PBE predicts that N substituting for C (site 1 of 2) in W2C (space group P-31m) (1 in 9) has a density of states within about 0.4 eV of the Fermi level of 0.584 states/eV per atom. PBEsol predicts that gold substituting for tungsten (Au_W) in Mo7W (space group Im-3m) (1 in 4) has a substitution energy of 1.30 eV. r²SCAN gives Pb4TeS3 (space group Pm-3m) a formation energy of -0.57 eV/atom. SevenNet-l3i5 (machine-learned potential) gives a neutral missing aluminum atom (v_Al) in L12 AlFe3 (32-atom cell, Fe-rich) a formation energy of 1.90 eV. PBEsol gives neutral interstitial lithium (Li_i) in Al3PAs2 (space group P3m1) (24-atom cell, from the pure elements) a formation energy of 0.24 eV. PBE0@PBE gives neutral antisite selenium on the tellurium sublattice (Se_Te) (next to 2 Bi and 4 Sb) in a sheet of BiSbSe2Te (20-atom cell) an ionization potential of 6.07 eV. PBEsol predicts that a two-dimensional structure of Bi2Sb2S3Te3 has an electron affinity of 4.77 eV. r²SCAN predicts that zinc substituting for copper (Zn_Cu) in LaCu2Si2 (space group I4/mmm) (1 in 10) has a density of states within about 0.4 eV of the Fermi level of 0.228 states/eV per atom. PBE predicts that a neutral missing gallium atom (v_Ga) (site 4 of 4) in InGa4Al2Sb7 (space group P1) (28-atom cell, from the pure elements) has a formation energy of 2.17 eV. PBE predicts that Na3SI (space group Pm-3m) has a volume of 30.1 Å³/atom. MACE-MPA-0 (machine-learned potential) gives Ta5NbSb2 (space group P-4m2) a volume of 18.6 Å³/atom. PBEsol gives the (110) NaPtInPb surface (space group F-43m) (4.9 Å film) a surface energy of 0.32 J/m2. PBE predicts that WMoN2 (space group P-6m2) (under +1% of biaxial strain in the (0001) plane) has a density of states within about 0.4 eV of the Fermi level of 0.581 states/eV per atom. PBE gives a (110)-oriented film of InAs (about 13 Å thick, with P for the outermost As) an ionization potential of 4.97 eV. LDA predicts that the (10-10) surface of Pt2Al3 (space group P-3m1) (10.9 Å film) has a work function of 4.65 eV. TPSS gives a two-dimensional structure of AlCl3 (space group C2/m) (1 layer) an ionization potential of 8.00 eV. PBEsol predicts that the (10-10) Ti2NbAl3 surface (space group P-3m1) (3.9 Å film) has a density of states within about 0.2 eV of the Fermi level of 1.060 states/eV per atom. r²SCAN predicts that Ga substituting for Al in Ti2AlN (space group P63/mmc) (12.5% Ga) has a lattice constant a of 2.981 Å, a lattice constant c of 13.60 Å, a mean distance from the doped site to its 12 nearest neighbours of 2.895 Å and a change in volume per atom of -0.138 %. SevenNet-l3i5 (machine-learned potential) predicts that SiTe2 (space group I-42d) has a volume of 35.9 Å³/atom. r²SCAN predicts that Ta2NbSb (space group Ama2) has a formation energy of -0.22 eV/atom. PBEsol predicts that the (11-20) surface of HfSn (space group R-3m) (9.6 Å film) has a density of states within about 0.2 eV of the Fermi level of 0.778 states/eV per atom. LDA (VWN) predicts that CaAu2O4 (space group I41/a) has a calculated band gap of 1.69 eV. LDA predicts that InGaSSe (space group R3m) has a bulk modulus of 33 GPa. PBE predicts that Al6Ga2P7N (space group Cm) has a volume of 19.3 Å³/atom.